r2SCAN gives Ga2Ni4Zn3 (C2/m) a C11 of 249 GPa, a C12 of 144 GPa, a C13 of 99.1 GPa, a C22 of 245 GPa, a C23 of 105 GPa and a C33 of 251 GPa.
r2SCAN predicts that InYZn2 (Pmma) (remark: elastically unstable) has a C11 of 108 GPa, a C12 of 67.0 GPa, a C13 of 43.0 GPa, a C22 of 125 GPa, a C23 of 45.9 GPa and a C33 of 112 GPa.
r2SCAN predicts that Sc2Pd2Zn3 (C2/m) has a C11 of 152 GPa, a C12 of 83.8 GPa, a C13 of 75.0 GPa, a C22 of 169 GPa, a C23 of 102 GPa and a C33 of 150 GPa.
r2SCAN gives GdLu3S6 (P21/m) a C44 of 41.8 GPa, a C55 of 41.5 GPa, a C66 of 26.8 GPa, a C15 of 2.0 GPa, a C25 of -0.9 GPa and a C35 of -8.5 GPa.
r2SCAN+rVV10 predicts that Ba2BiGeS5 (Cmc21) has a C11 of 118 GPa, a C12 of 28.9 GPa, a C13 of 33.6 GPa, a C22 of 64.6 GPa, a C23 of 29.8 GPa and a C33 of 49.6 GPa.
r2SCAN gives GaInRh4Sc2 (P4/mmm) a C11 of 288 GPa, a C12 of 106 GPa, a C13 of 125 GPa, a C33 of 270 GPa, a C44 of 91.6 GPa and a C66 of 79.1 GPa.
r2SCAN+rVV10 predicts that BaCu (R-3m) has a C11 of 42.5 GPa, a C12 of 14.0 GPa, a C13 of 8.3 GPa, a C33 of 26.9 GPa, a C44 of 3.7 GPa and a C14 of 1.7 GPa.
r2SCAN gives NaCu(IO3)3 (P-1) a C24 of 8.9 GPa, a C25 of 5.5 GPa, a C26 of -2.7 GPa, a C34 of 1.6 GPa, a C35 of -5.9 GPa and a C36 of -2.0 GPa.
r2SCAN+rVV10 predicts that Nb2SnTe4 (P21/c) has a C46 of 2.0 GPa.
r2SCAN predicts that C5Ni2Sc4 (Pmm2) has a C11 of 246 GPa, a C12 of 87.9 GPa, a C13 of 71.3 GPa, a C22 of 339 GPa, a C23 of 106 GPa and a C33 of 403 GPa.
r2SCAN predicts that CaCoIn5 (P4/mmm) has a C11 of 106 GPa, a C12 of 26.8 GPa, a C13 of 37.5 GPa, a C33 of 97.3 GPa, a C44 of 33.1 GPa and a C66 of 37.5 GPa.
r2SCAN gives As2C3N3Ti8 (P-3m1) a C11 of 378 GPa, a C12 of 137 GPa, a C13 of 148 GPa, a C33 of 401 GPa, a C44 of 175 GPa and a C14 of -0.3 GPa.